{"compound": "Ba2CrTiSe6", "space_group": "P-3m1", "method": "r2SCAN+rVV10", "mean atoms-in-molecules (AIM) basin volume for Ba [Å³]": 27.0, "mean atoms-in-molecules (AIM) basin volume for Cr [Å³]": 10.2, "mean atoms-in-molecules (AIM) basin volume for Ti [Å³]": 9.4, "mean atoms-in-molecules (AIM) basin volume for Se [Å³]": 29.8}
{"compound": "CrPd4Pt3", "space_group": "Immm", "method": "r2SCAN meta-GGA", "mean atoms-in-molecules (AIM) basin volume for Cr [Å³]": 9.6, "mean atoms-in-molecules (AIM) basin volume for Pd [Å³]": 14.6, "mean atoms-in-molecules (AIM) basin volume for Pt [Å³]": 17.0}
{"compound": "Mg5Ga4Ge", "space_group": "P4/mmm", "method": "r2SCAN meta-GGA", "mean atoms-in-molecules (AIM) basin volume for Mg [Å³]": 6.7, "mean atoms-in-molecules (AIM) basin volume for Ga [Å³]": 30.4, "mean atoms-in-molecules (AIM) basin volume for Ge [Å³]": 30.4}
{"compound": "Cr3Rh4Ga", "space_group": "I4/mmm", "method": "r2SCAN meta-GGA", "mean atoms-in-molecules (AIM) basin volume for Cr [Å³]": 10.2, "mean atoms-in-molecules (AIM) basin volume for Rh [Å³]": 16.7, "mean atoms-in-molecules (AIM) basin volume for Ga [Å³]": 11.6}
{"compound": "Rb3Np2ZrS6", "space_group": "C2/m", "method": "r2SCAN+rVV10", "mean atoms-in-molecules (AIM) basin volume for Rb [Å³]": 26.9, "mean atoms-in-molecules (AIM) basin volume for Np [Å³]": 21.3, "mean atoms-in-molecules (AIM) basin volume for Zr [Å³]": 14.1, "mean atoms-in-molecules (AIM) basin volume for S [Å³]": 30.8}
{"compound": "CoNi14Ga", "space_group": "Amm2", "method": "r2SCAN meta-GGA", "mean atoms-in-molecules (AIM) basin volume for Co [Å³]": 10.5, "mean atoms-in-molecules (AIM) basin volume for Ni [Å³]": 10.7, "mean atoms-in-molecules (AIM) basin volume for Ga [Å³]": 10.7}
{"compound": "YbPtO3", "space_group": "Cmcm", "method": "r2SCAN meta-GGA", "mean atoms-in-molecules (AIM) basin volume for Yb [Å³]": 12.1, "mean atoms-in-molecules (AIM) basin volume for Pt [Å³]": 13.5, "mean atoms-in-molecules (AIM) basin volume for O [Å³]": 10.8}
{"compound": "Ca2La3Pd2", "space_group": "C2/m", "method": "r2SCAN meta-GGA", "mean atoms-in-molecules (AIM) basin volume for Ca [Å³]": 19.3, "mean atoms-in-molecules (AIM) basin volume for La [Å³]": 35.8, "mean atoms-in-molecules (AIM) basin volume for Pd [Å³]": 38.6}
{"compound": "tetragonal BaTiO3", "method": "r2SCAN meta-GGA", "mean atoms-in-molecules (AIM) basin volume for Ba [Å³]": 20.5, "mean atoms-in-molecules (AIM) basin volume for Ti [Å³]": 7.1, "mean atoms-in-molecules (AIM) basin volume for O [Å³]": 12.4}
{"compound": "Ca2MnAsO6", "space_group": "P21/m", "method": "r2SCAN+U", "mean atoms-in-molecules (AIM) basin volume for Ca [Å³]": 11.1, "mean atoms-in-molecules (AIM) basin volume for Mn [Å³]": 7.8, "mean atoms-in-molecules (AIM) basin volume for As [Å³]": 6.0, "mean atoms-in-molecules (AIM) basin volume for O [Å³]": 12.0}
{"compound": "BaRhSi3", "space_group": "I4mm", "method": "r2SCAN meta-GGA", "mean atoms-in-molecules (AIM) basin volume for Ba [Å³]": 22.8, "mean atoms-in-molecules (AIM) basin volume for Rh [Å³]": 21.4, "mean atoms-in-molecules (AIM) basin volume for Si [Å³]": 17.6}
{"compound": "Ni2(OH)3Cl", "space_group": "R-3m", "method": "r2SCAN+U", "mean atoms-in-molecules (AIM) basin volume for Ni [Å³]": 9.5, "mean atoms-in-molecules (AIM) basin volume for O [Å³]": 13.8, "mean atoms-in-molecules (AIM) basin volume for H [Å³]": 2.6, "mean atoms-in-molecules (AIM) basin volume for Cl [Å³]": 25.7}